Computed values

Q: What does HSE06 on r2SCAN geometries give for an O atom (bonded to 2 In and 1 Ga at 1.86 to 2.20 Å) in a-In–Ga–Zn–O with cation ratio In:Ga:Zn = 3:2:1 (non-defective cell, melt-quench realization 7) (remark: such values missed their lab check; a learned potential made the glass)?
A: The ¹⁷O quadrupole coupling constant (C_Q) is -3.57 MHz.

Task: estimate the HSE06 ΔSCF on r2SCAN+rVV10 geometries result for a surface Si atom (bonded to Si and 2 Ge, and to Cl of the adsorbate; 0.4 Å below the adsorbate-free surface's top heavy atom) beside reacted TiCl4 (split into Cl3Ti (on Ge and Si) and Cl (on Si)) on clean Si0.5Ge0.5(100)-p(2×2) with buckled dimers (areal coverage of 0.82 per square nanometer) (remark: its lab check passed, but had no case like this; one random arrangement of the alloy; other products may be lower).
Answer: Si 2p3/2 BE (vs. E_vac of the adsorbate-free surface, one-point calibration to experiment) 104.79 eV and Si 2p3/2 CLS relative to the substrate component 0.56 eV

Q: What does transition-state theory on HSE06-D3(BJ)//r2SCAN+rVV10 with a CCSD(T) cluster correction give for the reaction N-H* + Si2H6 → N-SiH2(SiH3)* + H2 (first ligand exchange) on β-Si3N4(0001) with respective NH2 and NH surface densities of 6.0 and 6.0 nm⁻² (lateral cell size 1.50 nm²) (remark: r2SCAN+rVV10 missed its lab check on barriers)?
A: The log_10 r for barrier crossing from the gas phase (r in s⁻¹ per unoccupied site, p = 1 Torr, T = 100 °C) is -13.8, the log_10 r for barrier crossing from the gas phase (r in s⁻¹ per unoccupied site, p = 1 Torr, T = 200 °C) is -10.6, the log_10 r for barrier crossing from the gas phase (r in s⁻¹ per unoccupied site, p = 1 Torr, T = 300 °C) is -8.5, the log_10 r for barrier crossing from the gas phase (r in s⁻¹ per unoccupied site, p = 1 Torr, T = 400 °C) is -7.0, the log10 k for the surface reaction of the adsorbed reactant (k in s⁻¹, 100 °C) is -8.0 and the log10 k for the surface reaction of the adsorbed reactant (k in s⁻¹, 200 °C) is -3.8.

Q: What does PBE0-D3(BJ)/SMD//B3LYP-D4 give for hydrolytic cleavage of the silicon–oxygen bond of the SiO2 model compound Si(OSiH3)F2-OSiH3 by H2O in an aqueous medium (in neat water with 6 additional explicit waters, associative route) (remark: this method missed its lab check; the change with temperature is unreliable)?
A: The log10 k (Eyring, per bond, k in s⁻¹, 80 °C, pure water) is 4.6 and the log10 k (Eyring, per bond, k in s⁻¹, 160 °C, pure water) is 4.3.

Q: What does ωB97X-D3(BJ) give for the gas-phase oxidative addition Rh(EtCp)(CO) + CH4 → RhH(EtCp)(CH3)(CO)?
A: The entropy of the singlet transition state for step 2 of 2 relative to the separated reactants at 298 K and 1 bar is -137.3 J/(mol K) and the ΔZPE‡ relative to separated reactants (singlet path, step 2 of 2) is 1.1 kJ/mol.

Task: estimate the HSE06 hybrid DFT result for a W dopant on a Hf site neighboring a C dopant on an O site in baddeleyite-type hafnium oxide (charge +1, spin 1/2, on the O site with 4 Hf at a mean 2.20 Å, about C1 symmetry, nucleus: O with 3 Hf at 2.03 to 2.14 Å, 2.9 Å from the atom with the most spin) (remark: this charge is never the stable one).
Answer: ¹⁷O Fermi contact term -7.08 MHz, A_dip(¹⁷O) (A∥ = A_iso + 2A_dip) -3.52 MHz, ¹⁷O nuclear quadrupole coupling e²Qq/h -0.63 MHz, η 0.24, net spin within the atom's Voronoi cell 0.024 electrons and net s-electron spin within the atom's projector augmented-wave sphere 0.001 electrons

Q: What does r2SCAN on HSE06 geometries give for a N dopant on an O site neighboring a Cl dopant on an O site in alpha-alumina (charge +1, spin 1/2, about C1 symmetry, nucleus: O with 4 Al at 1.86 to 2.00 Å, 2.64 Å from the atom with the most spin) (remark: in a test radical the isotropic part was over 25% off the all-electron value)?
A: The ¹⁷O Fermi contact term is -17.1 MHz and the A_dip(¹⁷O) (A∥ = A_iso + 2A_dip) is -7.51 MHz.

Q: What does ωB97X-D3(BJ) give for the addition reaction MoOCl3 + SiH2Cl2 → Mo(SiH2ClO)Cl4 in the gas phase?
A: The Hirshfeld charge on Mo in the product is 0.74 e and the Hirshfeld charge on Si in the product is 0.43 e.

Task: estimate the HSE06-D3(BJ) on r2SCAN+rVV10 geometries result for a parallel bilayer of GaSe-type AlSe on ZrS2 midway between AbC AbbA and AbC BccB stacking (site letters run upward, cations lowercase and anions uppercase, layers constrained to equal in-plane lattice constants) (remark: not checked against measurements).
Answer: electrostatic potential difference (vacuum above minus vacuum below) 45.4 mV

Task: estimate the ωB97X-D3(BJ) result for the homogeneous gas reaction in which MoBr4 oxidatively adds H2O to afford MoH(OH)Br4 (remark: a species has a lower, rearranged form; the path may end in a higher isomer of the product).
Answer: d(O–H) of the broken bond in the product 3.17 Å, Mayer bond order between the formerly bonded O and H atoms in the product 0.00, distance between the newly bonded Mo and O atoms in the product 1.83 Å, Mayer bond index for the Mo-O bond formed in the product 1.23, distance between the newly bonded Mo and H atoms in the product 1.62 Å and Mayer bond index for the Mo-H bond formed in the product 0.80

Task: estimate the DFT-LDA result for a parallel bilayer of GaSe-type InS on SnSe2 midway between AbC AbbA and AbC BccB stacking (site letters run upward, cations lowercase and anions uppercase, layers constrained to equal in-plane lattice constants) (remark: not checked against measurements).
Answer: energy relative to AbC AbbA stacking 23.34 meV per unit cell, interlayer spacing d (between the facing atomic planes) 2.974 Å and electrostatic potential difference (vacuum above minus vacuum below) 16.2 mV

Task: estimate the HSEsol result for a substitutional Os dopant in diamond-cubic germanium (Fd-3m) (most favourable atomic arrangement for each defect charge).
Answer: defect relaxation volume for q = 0 -3.4 Å3, dE_f/dε for biaxial strain in the (001) plane, tension positive, q = 0 21 meV/% and formation energy change per unit tensile strain under [110] uniaxial stress, defect charge 0 10 meV/%

Q: What does r2SCAN meta-GGA give for a Zn atom (bonded to 4 O; 3.90 Å from the defect) at interstitial H (charge +1; as a hydroxyl; nearest metals Zn at 2.6 Å, In at 2.6 Å, Ga at 2.6 Å, In at 2.7 Å and Zn at 2.8 Å) in non-crystalline InGaZnO4 (remark: such values missed their lab check; a learned potential made the glass; includes a lasting rearrangement of the glass; the sign means little, as η is near 1)?
A: The ⁶⁷Zn NMR quadrupolar coupling parameter C_Q is 25.0 MHz and the quadrupole asymmetry parameter η is 0.95.

Task: estimate the HSE06 hybrid DFT result for Si on As's site next to a vacancy of Ga in zinc-blende GaAs (F-43m) (in its lowest form at each charge).
Answer: relaxation volume in charge state -2 with the Fermi level at the valence band maximum -13.6 Å3, relaxation volume for q = -2, E_F at the CBM -51.1 Å3, dE_f/dε_∥ ((001) biaxial strain, tension positive, charge state -2, E_F = E_VBM) 71 meV/%, lowest slope of formation energy vs. tensile strain among defect orientations, uniaxial stress along [110], charge -2, Fermi level at the valence band maximum -1 meV/% and formation energy change per unit tensile strain under [110] uniaxial stress, highest value over orientations, q = -2, E_F at the valence band maximum 70 meV/%

Task: estimate the DFT (PBEsol) result for the band of the C-H stretch of CH bonded to two C and Ir (mixed with the antisymmetric C-H stretch of CH2 bonded to two C; 5 modes per cell) at the reacting site after the step O-H* + Ir(EtCp)(cod) → O-Ir(cod)* + EtCpH (cod = 1,5-cyclooctadiene) on α-cristobalite SiO2(101) surface with 4.9 single silanol groups per nm² (A_cell = 1.6 nm²) (remark: not checked against measurements; another conformer than in r2SCAN+rVV10; the product may have lower forms; rough, from few k-points).
Answer: in-plane IR intensity per cell (x + y) 53 km/mol

Task: estimate the r2SCAN meta-GGA result for an O atom (bonded to 3 In; 3.76 Å from the defect) at an O vacancy with one H 2.6 Å away (charge -1; as H on metal; the missing O was bonded to 3 In and 1 Zn; the metals nearest to the vacant site are Ga at 1.7 Å, In at 1.7 Å, In at 2.5 Å, In at 2.9 Å and Zn at 3.2 Å) in amorphous In-Ga-Zn oxide (In:Ga:Zn = 4:1:1) (remark: not checked against measurements; a learned potential made the glass; metals trap two of the electrons, and in HSE06 such forms are almost never as stable as charge +1; without the cell's charged background, about 0.2 eV higher per unit of positive charge; with the core hole its sign may differ).
Answer: initial-state chemical shift of the O 1s binding energy from its mean in the defect-free film -0.42 eV and defect-induced initial-state shift in the O 1s binding energy of the same atom -0.06 eV

Q: What does G0W0@ωB97X-D3(BJ)//ωB97X-D3(BJ) give for gaseous AsF5 (name: arsenic pentafluoride) (remark: not checked against measurements)?
A: The BE of occupied level 7 (levels counted from the highest, degeneracies grouped) is 23.8 eV, the BE of occupied level 8 (levels counted from the highest, degeneracies grouped) is 37.1 eV, the BE of occupied level 9 (levels counted from the highest, degeneracies grouped) is 38.5 eV, the BE of occupied level 10 (levels counted from the highest, degeneracies grouped) is 38.9 eV and the BE of occupied level 11 (levels counted from the highest, degeneracies grouped) is 40.2 eV.

Q: What does HSE06 on r2SCAN geometries give for an O atom (bonded to 2 Ga and 1 Zn; 3.95 Å from the defect) at an O vacancy holding one H (charge -1; as H on metal; the missing O was bonded to 3 Ga and 1 Zn; nearest metals Ga at 1.5 Å, Ga at 1.8 Å, Zn at 2.2 Å, Ga at 2.4 Å and Zn at 3.4 Å) in a-In–Ga–Zn–O with cation ratio In:Ga:Zn = 1:4:1 (remark: such values missed their lab check; a learned potential made the glass; it may ionize in a larger cell; metals trap two of the electrons, and in HSE06 such forms are almost never as stable as charge +1)?
A: The ¹⁷O quadrupole coupling constant (C_Q) is 6.26 MHz.

Task: estimate the rev-vdW-DF2 result for CHCCCHCCO on Ir(100) (remark: this method missed its lab check).
Answer: formation energy w.r.t. CH4(g) + H2O(g) + H2(g) 6.28 eV

Q: What does rev-vdW-DF2 + harmonic transition-state theory give for nitrogen ingress at the (10-11) face of ruthenium (starting at the energetically preferred surface site and ending at the preferred site in the first 2.15 Å below the surface, 1.5 N atoms/nm²) (remark: this method missed its lab check)?
A: The log₁₀[k(200 °C)/s⁻¹] is -11.9, the log₁₀[k(300 °C)/s⁻¹] is -7.6 and the log₁₀[k(400 °C)/s⁻¹] is -4.6.

Task: estimate the RPBE on r2SCAN+rVV10 geometries result for single Nb atom on freestanding pristine monolayer 1T-PtS2 (remark: the same calculation in r2SCAN+rVV10 missed its lab check; at its deepest site the atom has taken the place of one Pt, which it pushed off).
Answer: E_ads at the most favorable site, referenced to the isolated atom, positive for binding 5.96 eV

Q: What does RPBE//rev-vdW-DF2 give for the SiH3Cl* → SiH3* + Cl* step on Ni/Si-terminated NiSi(111) carrying 1.9 preadsorbed N,N'-dimethylacetamidinate (Me-amd) ligands per nm² (1.54 nm² cell, Me-amd: N,N'-dimethylacetamidinate) (remark: the saddle has no imaginary mode on a rigid slab; the layer rearranges into a higher form than its reference, and a lower one may exist; the search may have missed a lower arrangement of the layer; a lower path, on which other bonds change too, may exist; the barrier may be too low, as DFT didn't follow the whole path; getting through the layer probably has a higher barrier)?
A: The transition-state energy referenced to the vapour-phase reactant is 0.56 eV.

Task: estimate the ωB97M-V//ωB97X-D3(BJ) result for the gas-phase protolysis GeH2I2 + HI → GeHI3 + H2.
Answer: ΔH_r(T = 298 K) -60.1 kJ/mol, molar Gibbs energy change on reaction at 100 °C and a pressure of 1 bar -47.5 kJ/mol, molar Gibbs energy change on reaction at 200 °C and a pressure of 1 bar -43.9 kJ/mol, molar Gibbs energy change on reaction at 300 °C and a pressure of 1 bar -40.5 kJ/mol and molar Gibbs energy change on reaction at 400 °C and a pressure of 1 bar -37.1 kJ/mol

Task: estimate the r2SCAN meta-GGA result for a Si dangling bond (backed by three C) with added SH near the interface of Al2O3 on 4H-SiC(0001) (0.9 Å deep in 4H-SiC, interface 1, Si-face (0001) 4H-SiC/Al2O3) (remark: one site in one model; the site was built around H, so may be tight; a lower structure may be missing; the passivant also bonds to other atoms; a nearby site is lower; a lower state of another sort isn't counted; its depth differs with its charge; not checked against measurements).
Answer: dissociation energy into the defect plus a free SH radical (positive if bound), charge 0 conserved 1.36 eV, binding energy (positive if bound) relative to a free SH radical (Fermi level at mid-gap of 4H-SiC) 1.36 eV and binding energy (positive if bound) relative to a free SH radical (Fermi level at the CBM of 4H-SiC) 0.88 eV

Task: estimate the r2SCAN meta-GGA result for a Zn atom (neighbours O at 1.95, 2.05, 2.05 and 2.19 Å; H at 1.89 Å; nearest metal In at 3.06 Å; 1.89 Å from the defect) at an O vacancy holding one H (charge +1; as H on metal; the missing O was bonded to 3 In and 1 Zn; nearest metals In at 1.8 Å, In at 2.0 Å, Zn at 2.2 Å, In at 2.4 Å and In at 3.4 Å) in amorphous In-Zn-O with In:Zn = 5:1 (remark: such values missed their lab check; a learned potential made the glass; includes a lasting rearrangement of the glass).
Answer: ⁶⁷Zn NMR quadrupolar coupling parameter C_Q 15.0 MHz and quadrupole asymmetry parameter η 0.80

Task: estimate the ωB97M-V//ωB97X-D3(BJ) result for the gas-phase formation of RhClF5 and TiCl3F from RhF6 and TiCl4 via ligand exchange.
Answer: Eckart tunnelling factor κ at 100 °C for the highest TS 1, Eckart tunnelling factor κ at 200 °C for the highest TS 1, Eckart tunnelling factor κ at 300 °C for the highest TS 1 and Eckart tunnelling factor κ at 400 °C for the highest TS 1

Q: What does r2SCAN meta-GGA give for an H atom (neighbours Zn at 1.66 Å (which has 3 O), Zn at 1.67 Å (3 O); nearest O at 2.72 and 2.85 Å) at an O vacancy holding one H (charge 0; as H on metal; the missing O was bonded to 4 Zn; nearest metals Zn at 1.9 Å, Zn at 2.1 Å, Zn at 2.1 Å, Zn at 2.7 Å and Zn at 3.3 Å) in amorphous In-Zn-O with In:Zn = 1:3 (remark: a learned potential made the glass; the structure isn't a minimum in HSE06; it may ionize in a larger cell; this form is never the stable one in HSE06)?
A: The s-channel spin population in the atom's projector augmented-wave sphere is 0.002 electrons.

Q: What does r2SCAN+rVV10//rev-vdW-DF2 give for AlCl3/Al-terminated RuAl(100) with an F precoverage of 13.0 nm⁻² (lateral cell area: 1.07 nm²) (remark: the same calculation in rev-vdW-DF2 missed its lab check on clean surfaces; the surface itself rearranges; the layer rearranges into a higher form than its reference, and a lower one may exist; it binds differently on the clean surface)?
A: The ΔΔE_ads vs. clean surface (positive = weaker binding) is 0.90 eV.

Q: What does DD-RSH-CAM give for a H dopant on an O site in bixbyite lanthanum oxide (remark: this charge state isn't settled)?
A: The nearest-neighbor H-La distance (charge state +1) is 2.53 Å, the distance of the H atom from the lattice site, charge +1 is 0.07 Å, the nearest-neighbor H-La distance (charge state 0) is 2.44 Å, the distance of the H atom from the lattice site, charge 0 is 0.15 Å, the nearest-neighbor H-La distance (charge state -1) is 2.46 Å and the distance of the H atom from the lattice site, charge -1 is 0.21 Å.

Q: What does r2SCAN meta-GGA give for an O atom (neighbours Zn at 1.86 Å (which has 4 O), Ga at 1.89 Å (5 O), Ga at 1.92 Å (5 O)) in amorphous Ga-Zn-O with Ga:Zn = 2:1 (non-defective cell, melt-quench realization 5) (remark: not checked against measurements; a learned potential made the glass)?
A: The initial-state chemical shift of the O 1s binding energy from its mean in the defect-free film is -0.21 eV.

Task: estimate the HSE06 on r2SCAN geometries result for an O atom (bonded to 3 In and 1 Zn; 3.52 Å from the defect) at interstitial H (charge -1; as a hydroxyl; nearest metals Zn at 2.4 Å, In at 2.6 Å, Ga at 2.6 Å, In at 2.7 Å and In at 2.9 Å) in a-In–Ga–Zn–O with cation ratio In:Ga:Zn = 3:1:1 (remark: such values missed their lab check; a learned potential made the glass; metals trap two of the electrons, and in HSE06 such forms are almost never as stable as charge +1; includes a lasting rearrangement of the glass).
Answer: ¹⁷O quadrupole coupling constant (C_Q) 1.34 MHz

Task: estimate the PBE0-D3(BJ)/SMD//B3LYP-D4 with no outer waters result for the aqueous conversion of [B(H3SiO4)2(OH)] (trigonal planar, singlet, ligand bound by 2 O, protonated at O ×6) to [B(H3SiO4)2(OH)(H2O)] (tetrahedral, singlet, ligand bound by 2 O, protonated at O ×6) (balanced by liquid water; ligand, in any protonation state: silicate) (remark: not checked against measurements).
Answer: standard Gibbs free energy change at 25 °C 27.5 kJ/mol